First-principles data

With DFT-r2SCAN, we obtain for BaMg3Zn2 in C2/m, No. 12 an elastic modulus c44 of 21.8 GPa, an elastic modulus c55 of 21.4 GPa, an elastic modulus c66 of 23.0 GPa, an elastic modulus c15 of -6.0 GPa, an elastic modulus c25 of 1.4 GPa and an elastic modulus c35 of 6.8 GPa.
With r2SCAN+U, we obtain for FeSc2SnO6 in P1, No. 1 a mean Bader atomic volume of iron of 10.0 Å³, a mean Bader atomic volume of scandium of 8.5 Å³, a mean Bader atomic volume of tin of 10.2 Å³ and a mean Bader atomic volume of oxygen of 13.3 Å³.
Calculations on 193Ir Mössbauer spectroscopy of SnIrS in P21/c, No. 14 with DFT-r2SCAN yield an isomeric shift of iridium referred to Ir metal of -1.05 mm/s.
Calculations on YZr2Al in Cmcm, No. 63 with DFT-r2SCAN yield an intraband plasma frequency of 2.84 eV, a root-mean-square Fermi velocity of 2.69 ×10⁵ m/s, a resistivity–mean free path product (ρλ) of 17.7 ×10⁻¹⁶ Ω m², a smallest intraband plasma frequency of 2.28 eV, an ω_p,max of 3.15 eV and a ρ × λ (best axis) of 14.8 ×10⁻¹⁶ Ω m².
Calculations on Ba7Sn3N2 in Cmmm, No. 65 with DFT-r2SCAN yield a λ_dip (reflectance) of 610 nm and a dip reflectivity R_dip of 39 %.
Calculations on Ba2Co2Ge2C in P-1 with DFT-r2SCAN yield a formation energy per atom of -0.29 eV/atom.
With r2SCAN+rVV10, we obtain for KCeTe2 in R-3m, No. 166 an electron effective mass of 17.00 m_e.
Calculations on ScMgCu4Zn2 in P4/mmm, No. 123 with DFT-r2SCAN yield a minimum copper–zinc bond distance d_min of 2.61 Å, a minimum magnesium–copper bond distance d_min of 2.61 Å and a minimum scandium–copper bond distance d_min of 2.66 Å.